## cubic Sc2O3 (Ia-3), vacancy of Sc next to interstitial H
DFT-r2SCAN results
metastable transition level above valence band (0/-1): 0.54 eV
metastable transition level above valence band (-1/-2): 0.78 eV
metastable transition level above valence band (-3/-4): 3.47 eV